RbCrSe2 (space group R-3m, rhombohedral), ↑↓↑↓ spin order by HSE06 → maximum local spin moment 3.099 μ_B